First-principles data

formula, symmetry, case, theory, remark, result
Ca4Si2O7F2, P21/c, "O on F's site, site 4e at 0.43 0.51 0.6", r2SCAN with HSE06 band edges, -, "PL FWHM (300 K, electron capture, initial charge 0) 0.75 eV"
Y3AlO6, Cmc21, interstitial Al, r2SCAN with HSE06 band edges, further charges may be stable, full width at half maximum of the emission band at 300 K for hole capture at charge +1 0.75 eV
La3YO6, R-3, "V on Y's site, site 3a at 0 0 0", r2SCAN with HSE06 band edges, -, "PL FWHM (300 K, electron capture, initial charge +2) 0.63 eV"
GeTa2O6, No. 9, "W dopant on a Ta site (W_Ta), Wyckoff position 4a (0.33, 0.25, 0.03)", r2SCAN with HSE06 band edges, -, full width at half maximum of the emission band at 300 K for hole capture at charge 0 0.64 eV
Na2Ta4O11, R-3c, "W on Ta's site, site 6b at 0 0 0", r2SCAN with HSE06 band edges, -, full width at half maximum of the emission band at 300 K for hole capture at charge 0 0.68 eV
BaTi5O11, P21/c, "Mn on Ti's site, site 4e at 0.49 0.17 0.07", hybrid DFT (HSE06), further charges may be stable, full width at half maximum of the emission band at 300 K for hole capture at charge -1 0.77 eV
RbSmO2, No. 166, vanadium dopant on a Sm site, r2SCAN with HSE06 band edges, further charges may be stable, full width at half maximum of the emission band at 300 K for hole capture at charge +1 0.67 eV
Ba3MgNb2O9 (barium magnesium niobate), No. 164, W dopant on a Nb site (W_Nb), r2SCAN with HSE06 band edges, further charges may be stable, full width at half maximum of the emission band at 300 K for hole capture at charge 0 0.65 eV